| compound | system | theory | remark | result |
|---|---|---|---|---|
| clean Mo(110) surface | etch step CH3F(g) → CH3 (on 3 Mo) + F (on 3 Mo) (CH3F breaking its C-F bond), 1.12 nm² cell | transition-state theory on RPBE//r2SCAN+rVV10 | not checked against measurements | log10 of the reaction rate per free site (s⁻¹) from the gas at 1 Torr and 25 °C -14.8; log10 of the reaction rate per free site (s⁻¹) from the gas at 1 Torr and 250 °C -7.4; log10 of the reaction rate per free site (s⁻¹) from the gas at 1 Torr and 600 °C -3.1 |
| the reaction Al(CH3)Br* → Al(CH3)* + Br* on Al/Sc-terminated Al3Sc(111) | - | optB88-vdW//rev-vdW-DF2 | the same calculation in rev-vdW-DF2 missed its lab check | intrinsic activation energy of the surface step, from the adsorbed reactant 0.15 eV |
| gas-phase reaction RuCp2 + Si(NH2)4 → Ru(NH2)Cp + Si(NH2)3(cyclo[CHCHCHCHCH]) | second reactant: a molecular model of an amino group; surface modeled: silicon nitride | PW6B95-D3(BJ)//ωB97X-D3(BJ) | not checked against measurements | molar reaction enthalpy Δ$_r$H at T = 298 K 349.3 kJ mol⁻¹ |
| amorphous oxide with a metal composition of In:Ga:Zn = 2:1:2 | Zn atom (bonded to 4 O; 3.68 Å from the defect) at an O vacancy (charge +2; the missing O was bonded to 1 Ga and 3 Zn; nearest metals Ga at 2.1 Å, Zn at 2.2 Å, Zn at 2.3 Å, Zn at 2.7 Å and Zn at 3.2 Å) | r2SCAN | not checked against measurements; a learned potential made the glass; includes a lasting rearrangement of the glass; without the cell's charged background, about 0.2 eV higher per unit of positive charge; with the core hole its sign may differ | initial-state Zn 1s binding energy relative to the average for zinc in the defect-free film 0.14 eV; initial-state contribution to the Zn 1s binding energy shift, referenced to the same atom with no defect present 0.10 eV |
| amorphous InGaZnO4 | O atom (neighbours Ga at 1.84 Å (which has 4 O), Zn at 1.93 Å (4 O), Zn at 2.05 Å (4 O); 2.95 Å from the defect) at an O vacancy (charge 0; the missing O was bonded to 1 Ga and 3 Zn; nearest metals Zn at 1.7 Å, Zn at 1.8 Å, Ga at 1.8 Å, Zn at 2.6 Å and In at 3.4 Å), 1 eV broadening, energy scale calibrated to ZnO's measured peak | LAK with a full core hole on r2SCAN geometries | such values missed their lab check; a learned potential made the glass | oxygen K-edge photoabsorption onset (defined by σ reaching 0.25 Mb) 532.28 eV; centre of gravity of the oxygen K-edge X-ray absorption spectrum over 528–548 eV 538.30 eV; O K-edge XANES peak energy (peak 1 of 4) 534.4 eV; O K-edge absorption peak energy (2nd of 4 peaks) 536.3 eV; E$_{peak}$ (O K-edge absorption, peak 3 of 4) 538.3 eV; energy position of peak 4 of 4 in the O K-edge X-ray absorption near-edge structure 543.9 eV |
| amorphous SiOCN with 11% H (modelled as Si40O40N18C10H14) | one H2 molecule, at one cell's bottleneck, in a ring of 8 Si, 2 C, 1 N and 5 O atoms, centred 2.1 Å from the nearest atom of the undisturbed glass, closest contact H to O 2.16 Å | r2SCAN+rVV10 | the glass is a bond-switching model | hop distance over the barrier 5.9 Å; maximum net displacement of a glass atom in the jump over the barrier 0.1 Å; single-hop migration barrier from the shallower site (coarser settings) 0.25 eV; single-jump E$_a$ from the more stable side (coarser settings) 0.47 eV |
| loss of one H atom from adsorbed AlH$_2$Cl to the Ru(0001) surface, leaving AlHCl* and H* | - | r2SCAN+rVV10//rev-vdW-DF2 | the same calculation in rev-vdW-DF2 missed its lab check | intrinsic activation energy of the surface step, from the adsorbed reactant 0.08 eV; energy of the activated complex relative to the reactant in the gas phase -4.01 eV |
| gaseous ZnH(SiH3) | name: hydrido(silyl)zinc | ωB97X-D3(BJ) | - | Hirshfeld charge on Zn 0.34 e; Hirshfeld partial charge on the terminal hydrogen bound to the central zinc -0.18 e; Hirshfeld charge of the silyl group -0.16 e |
| short-circuited Au/BaTiO$_3$/Au heterostructure (tetragonal P4mm film, all layers (001)-oriented) | 16 cation planes thick, ending in TiO2 below and BaO above, fcc Au strained to fit the film, abrupt single-domain model, polarized toward the top interface, reached by spontaneous reversal from the opposite polarity, planes counted from the interface that the polarization points away from | r2SCAN+rVV10 | not checked against measurements | local density of states at the Fermi energy in cation plane 7 2.9e-05 per eV per cation; local density of states at the Fermi energy in cation plane 8 2.2e-07 per eV per cation; local density of states at the Fermi energy in cation plane 9 7.7e-06 per eV per cation; local density of states at the Fermi energy in cation plane 10 1.7e-07 per eV per cation; local density of states at the Fermi energy in cation plane 11 5.5e-05 per eV per cation; local density of states at the Fermi energy in cation plane 12 3.8e-06 per eV per cation |
| amorphous SiO2 with 4.1 OH per nm² | band of the symmetric C-H stretch of CH3 bonded to Si (2 modes per cell) at the reacting site after the step O-H* + O-SiMe2(NMe2)* → (O)2SiMe2* + HNMe2 (earlier: SiMe2(NMe2)2 binds at O-H and loses NMe2 as HNMe2), 1.5 nm² cell | rev-vdW-DF2 | one small patch, and a learned potential made the glass; the product may have lower forms | average length of the stretching bonds 1.102 Å |
| Pbcn-phase HfO$_2$ | clamped to the polar phase's (001) plane at -2% biaxial strain, in its own lowest orientation | r2SCAN+rVV10 | not checked against measurements | total energy relative to the ferroelectric orthorhombic (Pca2_1) film 29.4 meV per formula unit |
| one N atom replacing one O atom in amorphous In-Zn oxide (In:Zn atomic ratio 5:1) | at an O site originally bonded to In at 2.04 Å, In at 2.07 Å, In at 2.11 Å | DD-PBE0 | a learned potential made the glass; not checked against measurements, and a related check on crystals missed; a single hole may be bound too weakly; one site in one model | effective correlation energy U_eff 0.05 eV |